DFT results

crystal & case & method & remark & change in apparent activation energy relative to the clean surface, both measured from the gas phase [eV] \\
\hline
the reaction RuCp2* → Ru(cyclo[CCHCHCHCH])(Cp)* + H* on Ru(0001) precovered with 1.3 (Cp) per nm² & 1.59 nm² cell & rev-vdW-DF2 & this method missed its lab check on clean surfaces' barriers; it binds differently on the clean surface & 0.26 \\
the reaction MoOCl4* → MoCl4* + O* on Mo(110) precovered with 23.2 B per nm² & 1.12 nm² cell & RPBE//rev-vdW-DF2 & an earlier saddle may be higher; it binds differently on the clean surface & 3.75 \\